Computed values

With r²SCAN+rVV10 with HSE06 band edges, we obtain for I-42d AgInTe2 (001) with a R-3m LiCoO2 (10-14) overlayer a valence band offset (LiCoO2 relative to AgInTe2) of -1.73 eV and a conduction band offset (LiCoO2 relative to AgInTe2) of 1.73 eV.

With r²SCAN+rVV10, we obtain for P63/mmc Be(10-10) on C2/c Ta2O5(110) (remark: this method failed a lab check: work of separation) a work of separation per unit area of 1.30 J/m^2.